Simulation summary

| compound | symmetry | case | method | remark | result |
|---|---|---|---|---|---|
| orthorhombic LaGaO3 | Pnma | - | r2SCAN | - | energy released on reaction with ice 0.20 eV per molecule; first-step mass uptake from ice 14.0 % |
| Y3Ga3Cr2O12 | Ia-3d | - | r2SCAN | - | energy released on reaction with ice 0.03 eV per molecule; first-step mass uptake from ice 28.0 % |
| triclinic BaCrP$_2$O$_7$ | P$\bar{1}$, No. 2 | - | r²SCAN+U | the crystal is unstable | energy released on reaction with ice 1.04 eV per molecule |
| orthorhombic MgAlCrO$_4$ | Imma, No. 74 | - | r²SCAN+U | - | energy released on reaction with ice 0.15 eV per molecule |
| orthorhombic BeAl$_2$SiO$_6$ | Pnma, No. 62 | - | r2SCAN | the crystal is unstable | energy released on reaction with ice 1.87 eV per molecule |
| orthorhombic lanthanum chromite | Pnma, No. 62 | - | r²SCAN+U | - | energy released on reaction with ice 0.08 eV per molecule |
| Ba2AlNbO6 | Fm-3m | - | r2SCAN | the crystal is unstable | energy released on reaction with ice 0.87 eV per molecule |
| calcium chromite spinel | - | - | r²SCAN+U | the crystal is unstable | energy released on reaction with ice 0.35 eV per molecule |
| orthorhombic V$_2$SiO$_5$ | Fddd, No. 70 | species: ice, start: crystal | r²SCANh | - | energy released on reaction with ice 0.11 eV per molecule; first-step mass uptake from ice 8.6 % |